DFT results

crystal; system; theory; remark; d_1,2 (cation layers numbered from the surface, mean of both surfaces) [Å]; d_2,3 (cation layers numbered from the surface, mean of both surfaces) [Å]; d_3,4 (cation layers numbered from the surface, mean of both surfaces) [Å]
self-standing CeO2(100) film of 6 cationic layers derived from the bulk Fm-3m fluorite structure; HCl adsorbed on both faces, 1 per 29 Å² on each; r2SCAN+rVV10; not checked against measurements; 2.693; 2.718; 2.713